Simulation summary

* ordered HfSTe$_{0.5}$Se$_{0.5}$, sheet: PET-MAD-S 1.6 (machine-learned potential) formation enthalpy -1.5 eV/atom
* AlLa$_{5}$Mg$_{4}$ [P4/mmm, No. 123]: DFT (PBEsol) formation enthalpy -0.1 eV/atom
* Bi$_{2}$ZnPd$_{9}$ [P4/mmm, No. 123]: PET-MAD-S 1.6 (machine-learned potential) formation enthalpy -0.3 eV/atom
* ordered TaSi$_{0.5}$Ge$_{1.5}$ [Amm2, No. 38]: PET-OMat-S (machine-learned potential) formation enthalpy -0.2 eV/atom